According to DFT-r2SCAN, Zr3RhGa5 [P-62m] has an elastic stiffness C11 of 218 GPa, an elastic stiffness C12 of 85.6 GPa, an elastic stiffness C13 of 100 GPa, an elastic stiffness C33 of 221 GPa and an elastic stiffness C44 of 109 GPa.

At the r²SCAN shifted to the HSE06 gap level, NH4PdCl3 [P-4m2] shows a theoretical offset of the absorption onset above the band gap of 0.77 eV, a lowest photon energy with direct absorption coefficient α_dir ≥ 10 μm⁻¹ of 2.08 eV, an optical absorption coefficient for vertical transitions at a wavelength of 589 nm of 34 per μm and a photovoltaic efficiency limit of a 0.5 μm film from direct optical transitions of 11.9 %.

According to r²SCAN shifted to the HSE06 gap+SOC, FrLuPo2 [R-3m] has a real part of the refractive index at 589 nm with the electric field perpendicular to c of 3.80 and a refractive index for 589 nm light polarised parallel to the c-axis of 2.94.

At the DFT-r2SCAN level, Ba3Ir2Ga4 [C2/m] shows a density of states at the Fermi energy of 0.60 per eV per atom.

At the r²SCAN+U level, NaUI4Br2 [C2] shows a ⟨V_Bader⟩(Na) of 10.5 Å^3, a ⟨V_Bader⟩(U) of 20.0 Å^3, a ⟨V_Bader⟩(I) of 52.6 Å^3 and a ⟨V_Bader⟩(Br) of 43.6 Å^3.

According to DFT-r2SCAN, InGeTaO6 [P-31c] has a formation energy per atom of -2.29 eV per atom.

At the DFT-HSE06 level, chromium(VI) oxide (CrO3) [Pnma] shows a theoretical energy band gap of 2.67 eV. When CrO3 (phase not stated) is measured, the optical gap is 2.0 eV (crystalline phase).

At the DFT-r2SCAN level, LiMnNpS4 [C2/c] shows a m*_DOS (electrons) of 1.1 m_0, a conduction band effective density of states N_c at 300 K of 2.9e+19 per cm³, an energy separation to the next conduction band of the same spin of 0.07 eV, an absolute energy difference between the majority- and minority-spin conduction band edges of 0.98 eV, a valence-band hole effective mass of 1.4 m_0 and a valence band DOS mass of 1.9 m_0.

According to DFT-r2SCAN, Mg3NiAl3Si2 [P-62m] has a first-neighbor distance r(Ni–Al) of 2.51 angstrom, a first-neighbor distance r(Al–Si) of 2.58 angstrom and a first-neighbor distance r(Mg–Ni) of 2.64 angstrom.

According to r²SCAN+U, CoAlF6 [P-1] has a conduction-band effective mass of 47.00 m_0.

At the r²SCAN+rVV10 level, Ag2InAsSe4 [P1] shows a mean Bader charge on silver atoms of 0.38 e, a mean Bader charge on indium atoms of 1.15 e, a mean Bader charge on arsenic atoms of 0.58 e and a mean Bader charge on selenium atoms of -0.62 e.

According to DFT-r2SCAN, Ca2YHfP4 [P2/m] has an unscreened intraband plasma energy of 2.89 eV, a lowest unscreened intraband plasma energy over electric-field directions of 2.33 eV, a lowest bulk plasmon energy of 16.37 eV, a fraction of incident sunlight absorbed by an opaque specimen of 62 %, a light transmittance τ_v of a 10 nm layer of 44 % and a width of the hyperbolic region of 0.00 eV.

At the r²SCAN+rVV10 level, CaTe2 [I4/mcm] shows an in-plane (ab) hole effective mass of 0.24 m_0 and an effective hole mass along the crystallographic c axis of 1.3 m_0.

According to r²SCAN+U, ZnNiCoF6 [P-31c] has an elastic stiffness C11 of 181 GPa, an elastic stiffness C12 of 98.5 GPa, an elastic stiffness C13 of 91.2 GPa, an elastic stiffness C33 of 125 GPa, an elastic stiffness C44 of 59.0 GPa and an elastic stiffness C15 of -0.9 GPa.

According to DFT-r2SCAN, Ag7Zn [Fm-3m] has a mean Bader charge on silver atoms of -0.04 e and a mean Bader charge on zinc atoms of 0.30 e.

At the DFT-r2SCAN level, Ca2GeSi [Amm2] shows a spectral reflectance R(λ) at 450 nm of 43 %, a spectral reflectance R(λ) at 550 nm of 41 %, a spectral reflectance R(λ) at 633 nm of 34 % and a spectral reflectance R(λ) at 650 nm of 33 %.